Crystal	Symmetry	System	Theory	Remark	Result
clean Ir(111) surface	-	Hf atom (bonded to 4 Cl, and to 2 Ir of the surface) of intact adsorbed HfCl4, coverage 0.98 per nm²	RPBE ΔSCF on r2SCAN+rVV10 geometries	not checked against measurements; less sure for a transition metal in a compound	Hf 4f7/2 binding energy shift relative to Hf bonded to 4 Cl in gas-phase HfCl4, with the work function of the adsorbate-free surface added -3.02 eV
reaction Ru(acac)(CO)2* → Ru(acac)(CO)* + CO* on Ru(0001)	-	acac: acetylacetonate	RPBE//rev-vdW-DF2	this method puts whole depositions too far uphill	ΔE of reaction with adsorbates at infinite separation -0.89 eV
amorphous SiO2 with 4.1 OH per nm²	-	band of the symmetric C-H stretch of CH3 bonded to C (mixed with the antisymmetric C-H stretch of CH3 bonded to N; one mode per cell) at the reacting site after the step O-H* + O-Hf(NEtMe)3* → (O)2Hf(NEtMe)2* + HNEtMe (earlier: Hf(NEtMe)4 binds at O-H and loses NEtMe as HNEtMe), 1.5 nm² cell	r2SCAN+rVV10	such values missed their lab check in r2SCAN+rVV10; one small patch, and a learned potential made the glass; the product may have lower forms	ω_harm 3019 cm⁻¹; fundamental frequency in the Morse oscillator model 2889 cm⁻¹; harmonic frequency ω of the deuterated analog (D for H) 2168 cm⁻¹
non-crystalline Si3N4 with 4.3 NH2 and 4.3 NH groups per square nanometre and MoCl4 grafted onto N by reaction of MoCl5 with a surface N-H group (HCl released)	-	H2 adsorbed, 1.16 nm² cell	HSE06-D3(BJ)//r2SCAN+rVV10	not checked against measurements; one patch of a glass that a learned potential made; the precursor's own reaction is doubtful; the slab has a lower form	E_ads of the molecule (negative = bound) -0.10 eV
dissociative electron capture by gaseous C2F6 to give C2F5 + F⁻	-	parent molecule: hexafluoroethane	CCSD(T)//ωB97X-D3(BJ)	not checked against measurements	minimum energy thermochemically required for the reaction at 0 K 2.03 eV
gaseous HfCl3(OSiH3)	-	name: trichloro(siloxo)hafnium	PBE0-D3(BJ)//ωB97X-D3(BJ)	not checked against measurements	vertical ionization energy 11.00 eV; adiabatic ionisation potential (AIP) 10.69 eV; EA_ad 0.83 eV; vertical electron detachment energy of the anion 2.29 eV
nitrogen incorporated in place of oxygen in the amorphous Ga2O3 network	-	at an O site originally bonded to Ga at 1.84 Å, Ga at 1.84 Å, Ga at 1.91 Å	HSE06 (relaxed in HSE06)	a learned potential made the glass; not checked against measurements, and a related check on crystals missed; one site in one model; may include the glass's own relaxation	(+1/0) level's depth below the conduction band minimum 2.41 eV; (0/-1) level's depth below the conduction band minimum 1.59 eV; (+1/-1) level relative to the valence band maximum 1.64 eV; (+1/0) level relative to the valence band maximum 1.23 eV; (0/-1) level relative to the valence band maximum 2.05 eV
the gas-phase dissociative ionization e⁻ + Et2S → CH3CH2S + C2H5⁺ + 2 e⁻	-	parent molecule: diethyl sulfide	ωB97M-V//ωB97X-D3(BJ)	not checked against measurements	minimum energy thermochemically required for the reaction at 0 K 11.04 eV
gas-phase ligand-exchange reaction RhF6 + Al(CH3)3 → Rh(CH3)F5 + Al(CH3)2F	-	-	PBE0-D3(BJ)//ωB97X-D3(BJ)	not checked against measurements; one step's saddle wasn't found in DFT	transition-state enthalpy at 298 K (relative to the separated reactants, quartet path, step 2 of 2) -313.3 kJ/mol
4H polytype of SiC (P6₃mc) in which phosphorus occupies 0.781% of the silicon sites (3.8×10²⁰ dopants per cm³)	-	periodic array of neutral dopants, site beside 4 C (quasi-cubic), at the undoped r2SCAN lattice, site symmetry 3m	r²SCAN	the same calculation in HSE06 missed its lab check; another form is close in energy, and other methods may prefer it	change in optical m* on switching on spin-orbit coupling for the pristine host in the rigid-band approximation (RBA) at the same n-type carrier density 0.0 %
2H-molybdenum disulfide	-	Sb-on-Mo substitution (SbMo), in the growth that favours it most, with chemical potentials relative to the elements of -0.79 eV for Sb and -2.97 eV for Mo	r2SCAN+rVV10 with HSE06 band edges	not converged with the cell's size; not checked against measurements	defect formation energy ΔHD,q (q = +1, EF = EV) 3.66 eV
a-InGaZnO (In:Ga:Zn = 4:1:1)	-	In atom (with a share of the trapped electrons; neighbours O at 2.13, 2.18, 2.25 and 2.30 Å; nearest metal In at 2.84 Å; 4.41 Å from the defect) at interstitial H (charge -1; as a hydroxyl; nearest metals In at 2.4 Å, In at 2.5 Å, In at 2.8 Å, In at 2.9 Å and In at 2.9 Å)	HSE06 ΔSCF on r2SCAN geometries	not checked against measurements; a learned potential made the glass; it may ionize in a larger cell; metals trap two of the electrons, and in HSE06 such forms are almost never as stable as charge +1; includes a lasting rearrangement of the glass; without the cell's charged background, about 0.2 eV higher per unit of positive charge	EB(In 3d) − ⟨EB(In 3d, defect-free film)⟩ -0.31 eV
tetragonal (P42/nmc) Hf0.5Zr0.5O2 co-doped with 3.12 at.% Lu and 3.12 at.% Ta (cation basis)	-	stress-free, one quasi-random Hf15Zr15LuTaO64 cell	r2SCAN+rVV10	-	volume per cation site 33.32 Å3
Rh(PF3)3 adsorbed on Si-terminated MnP-type RhSi(011) (axes b < a < c)	-	-	rev-vdW-DF2	-	q_ads (Bader) -0.31 e; adsorption-induced work function change at a coverage of one adsorbate per 1.58 nm² 0.21 eV; highest harmonic vibrational frequency of the adsorbate 857 cm⁻¹
gas-phase ion-pair formation e⁻ + Me-amd → CH3NCNCH3⁺ + CH3⁻ + e⁻	-	parent molecule: the neutral radical of the N,N'-dimethylacetamidinato ligand	ωB97M-V//ωB97X-D3(BJ)	not checked against measurements	minimum energy thermochemically required for the reaction at 0 K 9.76 eV
gas-phase dissociative electron attachment e⁻ + SiMe2Et → SiMeEt + CH3⁻	-	-	PBE0-D3(BJ)//ωB97X-D3(BJ)	not checked against measurements	minimum energy thermochemically required for the reaction at 0 K 2.89 eV
amorphous InGaZnO4 of low density (5.24 g/cm³)	-	O atom (bonded to 2 In, 1 Ga and 1 Zn; 2.59 Å from the defect) at an O vacancy holding two H (charge 0; as two H on metals; the missing O was bonded to 2 In and 2 Zn; nearest metals In at 1.9 Å, In at 2.2 Å, Zn at 2.3 Å, Zn at 2.3 Å and Ga at 3.4 Å)	LAK on r2SCAN geometries	such values missed their lab check; a learned potential made the glass	¹⁷O quadrupolar coupling constant C_Q 2.08 MHz
zinc-blende GaSb	F-43m	Ru on Ga's site	HSE06	-	minimum Ru–Sb interatomic distance in charge state +1 2.55 Å; distance of the Ru atom from the lattice site, charge +1 0.12 Å; minimum Ru–Sb interatomic distance in charge state 0 2.55 Å; distance of the Ru atom from the lattice site, charge 0 0.04 Å; minimum Ru–Sb interatomic distance in charge state -1 2.51 Å; distance of the Ru atom from the lattice site, charge -1 0.29 Å
zinc-blende GeSi	F-43m, #216	I-on-Ge substitution (IGe)	HSE06	a charge may not be stable	(+1/0) level relative to the valence band maximum 0.90 eV; (+1/0) level's depth below the conduction band minimum 0.20 eV; (0/-1) level relative to the valence band maximum 1.02 eV; (0/-1) level's depth below the conduction band minimum 0.07 eV
O⁺ fragment ion production via e⁻ + GeOF2 → GeF2 + O⁺ + 2e⁻ in the gas phase	-	-	r2SCAN-D4//ωB97X-D3(BJ)	not checked against measurements	minimum energy thermochemically required for the reaction at 0 K 16.74 eV
gaseous IrF2Cl	-	name: chlorodifluoroiridium	B2GP-PLYP-D3(BJ)//ωB97X-D3(BJ)	not checked against measurements	vertical ionization energy 10.41 eV; electron affinity at the fixed neutral geometry 2.78 eV
wurtzite-structure AlN containing 8.33 at.% magnesium and 8.33 at.% silicon relative to total cations	-	(0001) film at -3% biaxial strain, one quasi-random Al40Mg4Si4N48 cell, single domain	PBEsol	not checked against measurements	C11 416 GPa; C12 175 GPa; C13 110 GPa; C33 417 GPa; C44 92 GPa
formation of HF* and Pt* from PtF* and H* on the Si-terminated (011) surface of PtSi (lattice constants b < a < c)	-	-	r2SCAN+rVV10//rev-vdW-DF2	the same calculation in rev-vdW-DF2 missed its lab check	Ea relative to separately adsorbed reactants 1.55 eV
non-crystalline Al2O3 carrying 7.2 OH per nm² of surface	-	surface Al atom (bonded to 4 O, and to O of the adsorbate; 1.7 Å below the adsorbate-free surface's top heavy atom) beside intact adsorbed AlMe2(OiPr), coverage 0.90 per nm²	HSE06 ΔSCF on r2SCAN+rVV10 geometries	its lab check passed, but had no case like this; one small patch, and a learned potential made the glass; the surface is metastable, as it has a lower form; a bond of the surface opens	Al 2p3/2 core-level shift with respect to the substrate line 0.61 eV
gaseous ZrCl3(O2CH)⁻	-	doublet, anion of: trichloro(formato)zirconium	ωB97X-D3(BJ)	-	zero-point energy correction 0.726 eV; ω_min (harmonic) 54 cm⁻¹; highest normal-mode frequency (harmonic) 3035 cm⁻¹
gaseous OsCl4	-	name: osmium tetrachloride	CCSD(T)//ωB97X-D3(BJ)	not checked against measurements	vertical electron detachment energy of the anion 4.38 eV
heavily doped InAs (F-43m) with 3.12% substitution of As by Bi ([Bi] = 5.6×10²⁰ cm⁻³)	-	periodic array of neutral dopants, at the undoped r2SCAN+rVV10 lattice, no spin-orbit coupling	TASK on r2SCAN geometries	not checked against measurements	impurity scattering potential for electrons (rms matrix element times cell volume) at q = 0.90 Å⁻¹ and 1.27 eV from the conduction band edge 64 eV Å³
substitutional nitrogen impurity (N_O) in an amorphous oxide of In and Zn in the atomic ratio 2:1	-	at an O site originally bonded to In at 2.05 Å, In at 2.11 Å, In at 2.13 Å	r²SCAN	a learned potential made the glass; not checked against measurements, and a related check on crystals missed; a single hole may be bound too weakly; one site in one model	effective correlation energy U_eff 0.36 eV
a-InGaZnO (In:Ga:Zn = 10:1:1)	-	O atom (bonded to 2 In and 1 Ga; 2.70 Å from the defect) at interstitial H (charge +1; as a hydroxyl; nearest metals In at 2.6 Å, In at 2.7 Å, In at 2.7 Å, Ga at 2.9 Å and In at 3.0 Å)	HSE06 on r2SCAN geometries	such values missed their lab check; a learned potential made the glass	¹⁷O quadrupolar coupling constant C_Q 6.76 MHz
Si dangling bond (backed by three N) near the interface of SiO2 on Si3N4	-	2.0 Å into the amorphous Si3N4 from interface 1	HSE06	one site in one model	total spin moment in charge state +1 0.00 μ_B; d(Si–N), shortest bond of the Si atom, q = +1 1.638 Å; intrinsic atomic orbital charge, Si atom, q = +1 1.54 e
a bilayer of MoSSe (S-Mo-Se from the bottom) on WSe2 midway between AbA BcB and AbA CaC stacking	-	sites lettered from the bottom, anions in capitals, strained to a common lattice	RPA@PBEsol on r2SCAN+rVV10 geometries	not checked against measurements; sensitive to the layer spacing, which this method didn't relax	stacking energy relative to AbA BcB 22.39 meV per unit cell
a-InGaZnO (In:Ga:Zn = 2:3:1)	-	O atom (bonded to 1 In and 3 Ga; 3.26 Å from the defect) at interstitial H (charge -1; as a hydroxyl; nearest metals Ga at 2.5 Å, Ga at 2.6 Å, Ga at 2.6 Å, In at 2.9 Å and In at 2.9 Å)	r²SCAN	such values missed their lab check; a learned potential made the glass; it may ionize in a larger cell; metals trap two of the electrons, and in HSE06 such forms are almost never as stable as charge +1	¹⁷O quadrupolar coupling constant C_Q 2.66 MHz; quadrupole asymmetry parameter η 0.78